DFT results

With DFT (PBEsol), we obtain for the (0 1 0) surface plane of orthorhombic W2Si (Fddd, #70) (film 8.4 angstroms in thickness) a surface energy γ of 2.9 J/m².

Calculations on the (1 0 0) surface plane of monoclinic Zr6B2CS3 (C2/m, #12) (film 15.0 angstroms in thickness) with hybrid DFT (HSE06) (remark: doubtful: it includes the strain energy of another functional's geometry) yield a surface energy γ of 1.3 J/m².

Calculations on the (11-20) surface of GaAl5 (P-6m2) (8.5 Å film) with DFT-LDA (remark: doubtful: it includes the strain energy of another functional's geometry) yield a surface energy γ of 1.0 J/m².

With HSEsol, we obtain for the (1 0 0) surface plane of orthorhombic Ca2CdAsSb (Cmc21, #36) (film 4.4 angstroms in thickness) (remark: doubtful: it includes the strain energy of another functional's geometry) a surface energy γ of 0.7 J/m².

Calculations on the (1 0 0) surface plane of tetragonal CaPt2AlGe (P4/nmm, #129) (film 8.2 angstroms in thickness) with DFT-LDA (remark: doubtful: it includes the strain energy of another functional's geometry) yield a surface energy γ of 1.3 J/m².

Calculations on the (001) surface of Zr2Ni7 (C2/m) (17.9 Å film) with EAM (force field) yield a surface energy γ of 2.0 J/m².

Calculations on the (110) surface of PtAuAg2 (Pmm2) (9.2 Å film) with EAM (force field) yield a surface energy γ of 1.2 J/m².

With HISS, we obtain for the (1 0 0) surface plane of monoclinic Zr5TiC6 (C2/m, #12) (film 13.8 angstroms in thickness) (remark: doubtful: it includes the strain energy of another functional's geometry) a surface energy γ of 1.7 J/m².

With hybrid DFT (HSE06), we obtain for the (010) surface of BaCu2Al (Pmmn) (6.9 Å film) (remark: doubtful: it includes the strain energy of another functional's geometry) a surface energy γ of 0.8 J/m².

With rSCAN, we obtain for the (0 1 0) surface plane of orthorhombic MgPb2SSe2 (Imm2, #44) (film 8.8 angstroms in thickness) (remark: doubtful: it includes the strain energy of another functional's geometry) a surface energy γ of 0.3 J/m².

Calculations on the (1 0 0) surface plane of tetragonal LaTaGe (P4/nmm, #129) (film 8.1 angstroms in thickness) with DFT (r2SCAN) yield a surface energy γ of 1.5 J/m².

With DFT (r2SCAN), we obtain for the (100) surface of SrTaIr2Al (I-4m2) (8.4 Å film) a surface energy γ of 1.6 J/m².

Calculations on the (1 1 0) surface plane of cubic PtPS (P213, #198) (film 8.2 angstroms in thickness) with DFT-LDA (remark: doubtful: it includes the strain energy of another functional's geometry) yield a surface energy γ of 1.1 J/m².

Calculations on the (0001) surface of Mn3Co (P63/mmc) (7.8 Å film) with LDA (VWN) (remark: doubtful: it includes the strain energy of another functional's geometry) yield a surface energy γ of 3.4 J/m².

With DFT (r2SCAN), we obtain for the (0 0 1) surface plane of monoclinic Rb2Te5 (C2/m, #12) (film 10.2 angstroms in thickness) a surface energy γ of 0.2 J/m².

With MACE-MPA-0 (machine-learned potential), we obtain for the (1 0 0) surface plane of tetragonal SrAuP (I-4m2, #119) (film 8.6 angstroms in thickness) a surface energy γ of 0.7 J/m².